We ran GGA-PBEsol on the (0 0 1) surface plane of Pd4Te (space group P-421c) (11.5 Å film) and found that its surface energy is 1.26 J/m². When the (11-20) surface plane of YCuSi (space group P63/mmc) (6.1 Å film) is calculated with HSE (remark: doubtful: it includes the strain energy of another functional's geometry), the surface energy is 1.74 J/m².